{"compound": "AgSbO", "space_group": "Pnma, No. 62", "method": "PBEsol", "elastic Debye temperature [K]": 118.0}
{"compound": "Cd₂Mg₄S₅Se", "space_group": "P3m1, No. 156", "method": "PBEsol", "volume [Å³/atom]": 23.9}
{"compound": "C₂H₄S₂", "space_group": "Pna2₁, No. 33", "method": "r2SCAN+D3(BJ)", "volume [Å³/atom]": 13.7}
{"compound": "AgTePSe", "space_group": "R3m, No. 160", "method": "HSE06", "calculated band gap [eV]": 0.33}